First-principles data

Q: What does GGA-PBE give for GdMn₂Sb₂ [P3̄m1, trigonal]?
A: The volume is 24.9 Å³/atom.

Task: estimate the PBE0 result for Al₃GaP₂Sb₂ [P4̄m2, tetragonal] (+3% (001) biaxial strain, out-of-plane dimension fixed).
Answer: calculated band gap 2.02 eV

Q: What does GGA-PBEsol give for CsH₆MnRb [F4̄3m, cubic] (remark: without LO-TO splitting)?
A: The highest zone-center phonon is 1692 cm-1.

Q: What does mBJ give for sinoite (N₂OSi₂)?
A: The calculated band gap is 6.78 eV.

Q: What does r2SCAN+D3(BJ) give for CGe₂O₆ [C222, orthorhombic]?
A: The electron effective mass is 0.47 m_e.

Task: estimate the r²SCAN result for N₄Nb₂TaV [P3m1, trigonal] (P3m1 ordered phase, 9% dissimilar pairs).
Answer: density of states within about 0.4 eV of the Fermi level 0.139 states/eV per atom

Q: What does r²SCAN give for Ga₄Na₉ [Cmcm, orthorhombic] ((001)-plane biaxial strain: +3%)?
A: The lattice constant a is 5.500 Å, the lattice constant b is 9.530 Å, the density is 2.271 g/cm³, the mean distance to the nearest neighbour is 2.899 Å, the shortest distance from Ga to its first shell of neighbours is 2.385 Å and the longest distance from Ga to its first shell of neighbours is 2.466 Å.

Q: What does rSCAN give for BiSbZr₆ [P6̄m2, hexagonal] (in the Ti₆BiSb lattice)?
A: The density of states within about 0.2 eV of the Fermi level is 0.797 states/eV per atom.

Q: What does LDA give for In₄N₅Y [R3̄m, rhombohedral]?
A: The calculated smallest direct gap is 0.547 eV.

Task: estimate the GGA-PBE result for AgAl₁₀CuNb₂Ta₂ [I4/mmm, tetragonal] ((001)-plane biaxial strain: +3%).
Answer: lattice constant a 5.647 Å, lattice constant c 16.92 Å, density 6.086 g/cm³, mean distance to the nearest neighbour 2.803 Å, shortest distance from Nb to its first shell of neighbours 2.823 Å and longest distance from Nb to its first shell of neighbours 2.977 Å

Task: estimate the RPBE result for cubic perovskite O₃PbTi (under 6 GPa pressure).
Answer: calculated smallest direct gap 1.668 eV

Q: What does GGA-PBEsol give for Cu3VSe4 [P-43m]?
A: The volume is 21.1 Å³/atom.